First-principles data

DFT (r2SCAN) predicts that a neutral C vacancy (V_C) (next to 6 Hf) in Hf2Zr2C3O in R-3m, no. 166 (32-atom cell) has a mean outward shift of the defect site's first shell of neighbours of 0.079 Å and a largest shift of a host atom of 0.080 Å.
DFT-LDA predicts that N substituting for O in K2SO3 in P-3m1 (1 in 18) has a theoretical widest gap near the Fermi level of 3.333 eV and a theoretical gap between filled and empty levels of 0.850 eV.
Hartree-Fock gives Pb-site Ga (Ga_Pb) in BaPbHf2O6 in Amm2, no. 38 (1 in 4) a net spin moment of the cell of 1 μB and a largest spin moment on one atom of 0.226 μB.
DFT (r2SCAN) predicts that the (110) surface of RhPdZnGa in P4mm (6.4 Å film) has a work function of 4.7 eV.
WC gives a neutral S vacancy (V_S) (site 1 of 2) in a sheet of ordered PtS0.5Se1.5 (36-atom cell) a theoretical widest gap near the Fermi level of 0.465 eV and a theoretical gap between filled and empty levels of 0.465 eV.
PET-MAD-S 1.6 (machine-learned potential) predicts that In4SeS in Pm has a volume of 26 Å³ per atom.
hybrid DFT (HSE06) predicts that the (001) surface of ZrCuSi in Pnma (10.8 Å film) (remark: doubtful: it includes the strain energy of another functional's geometry) has a surface energy of 2.4 J/m².
DFT (r2SCAN) gives the (110) surface of ordered MoGe0.5Si1.5 in P4mm, no. 99 (9.1 Å film) a density of states within about 0.2 eV of the Fermi level of 0.398 states/eV per atom.
hybrid DFT (HSE06) predicts that Cs2SbOF5 in I4mm, no. 107 has a lattice constant a of 6.415 Å, a lattice constant c of 10.03 Å, a density of 4.013 g/cm³, a mean distance to the nearest neighbour of 2.213 Å and a shortest distance between two atoms of 1.830 Å.
SevenNet-0 (machine-learned potential) predicts that Nb5IrRh4 in P4/mmm has a formation energy of -0.4 eV per atom.
DFT (r2SCAN) gives Pt-site Al (Al_Pt) (next to 3 Mg and 6 Sn) in MgPtSn in P-62m, no. 189 (1 in 9) a lattice constant a of 7.449 Å, a lattice constant c of 3.624 Å, a mean distance from the doped site to its 9 nearest neighbours of 2.846 Å and a change in volume per atom of 1.256 %.
r2SCAN+rVV10 predicts that a two-dimensional structure of AuSb2S2 in P21/m, no. 11 (2 layers) (remark: doubtful: the k-mesh, or the interpolation on it, may be too coarse) has a density of states within about 0.2 eV of the Fermi level of 0.199 states/eV per atom.
rVV10 predicts that InTaOBr4 in C2, no. 5 has a bulk modulus of 27 GPa.
DFT (PBEsol) predicts that Sn-site Mg (Mg_Sn) in In4Sn in C2/m, no. 12 (1 in 6) has a mean distance from the doped site to its 8 nearest neighbours of 3.075 Å and a change in volume per atom of -0.871 %.
hybrid DFT (HSE06) predicts that Y2Sb in P4/nmm, no. 129 has a density of states within about 0.2 eV of the Fermi level of 0.637 states/eV per atom.
DFT (r2SCAN) gives BeCd4Se5 in I-4 a volume of 26 Å³ per atom.
MS0 predicts that the (110) surface of Al2AsBi in I-42d, no. 122 (4.3 Å film) (remark: doubtful: it includes the strain energy of another functional's geometry) has a surface energy of 0.5 J/m².
PBEsol+U+D3(BJ) predicts that K6CuSi2O8 in P-1, no. 2 has a largest spin moment on one atom of 0.563 μB.
r2SCAN+D3(BJ)-ATM gives Ti substituting for Y (next to 3 Ca, 12 Mg and 1 Y) in CaMg8Y3 in P3m1 (1 in 9) a density of states within about 0.4 eV of the Fermi level of 0.860 states/eV per atom, a spin polarisation near the Fermi level of 2.23 % and a largest spin moment on one atom of 2.141 μB.
DFT (r2SCAN) predicts that Ti2Pt2In in P4/mbm, no. 127 has a lattice constant a of 7.365 Å, a lattice constant c of 3.156 Å, a density of 11.65 g/cm³, a mean distance to the nearest neighbour of 2.688 Å and a shortest distance between two atoms of 2.639 Å.
PET-MAD-S 1.6 (machine-learned potential) gives Sr5Ca in P4/mmm, no. 123 (remark: doubtful: it relaxed to a cell whose proportions differ from the given one's by over 8%) a volume of 54 Å³ per atom.
PET-MAD-S 1.6 (machine-learned potential) predicts that a neutral Cu vacancy (V_Cu) (next to 2 P and 2 Si) in Ca2Cu4Si3P in P4mm, no. 99 (30-atom cell, from the pure elements) has a formation energy of 0.9 eV.
DFT (r2SCAN) gives Si-site vanadium (site 1 of 2) in SiO2 in C2/c, no. 15 (8.33% V) a net spin moment of the cell of 1 μB and a largest spin moment on one atom of 0.790 μB.
BEEF-vdW predicts that Pt2CoNi4Al7 in Pm, no. 6 has a theoretical band gap of 0.0 eV.
SCAN+rVV10 predicts that the (100) surface of CdHg2STe2 in Imm2, no. 44 (4.5 Å film) has an electron affinity of 4.2 eV.
DFT (r2SCAN) gives a neutral Rh vacancy (V_Rh) in TiRh4Al3 in P4/mmm, no. 123 (32-atom cell) a mean outward shift of the defect site's first shell of neighbours of -0.088 Å and a largest shift of a host atom of 0.114 Å.
GAM predicts that Al-site Ga (Ga_Al) (8-fold site) in CoAgAl3 in P3m1, no. 156 (1 in 18) has a density of states within about 0.4 eV of the Fermi level of 0.361 states/eV per atom.
hybrid DFT (HSE06) predicts that the (110) surface of CaZrIr2 in P4/mmm, no. 123 (11.4 Å film) has a work function of 3.7 eV.
rVV10 gives Pd substituting for Pt in IrPtGe in F-43m (1 in 8) a density of states within about 0.4 eV of the Fermi level of 0.347 states/eV per atom.
HSEsol predicts that Pt-site Au (Au_Pt) in Pt2Si3 in P63/mmc, no. 194 (1 in 16) has a density of states within about 0.4 eV of the Fermi level of 0.228 states/eV per atom.
hybrid DFT (HSE06) gives Pd2MgAl in P4/mmm, no. 123 a theoretical band gap of 0.0 eV.
DFT (PBEsol) predicts that Ti5CrN6 in C2/m, no. 12 (remark: not the ground state) has a longitudinal speed of sound in a polycrystal of 9.704 km/s, a transverse speed of sound in a polycrystal of 5.711 km/s and an elastic Debye temperature of 901.2 K.